DFT results

1. RhFe12 (space group R-3, #148): r²SCAN energy of the cheapest swap of two unlike atoms -0.58 eV
2. CdSn2As2 (space group I41/amd): r2SCAN+rVV10 density 5.61 g/cm³, energy above competing phases 58 meV/atom, cohesive energy 2.96 eV/atom, states at Fermi level 0.21 per eV per atom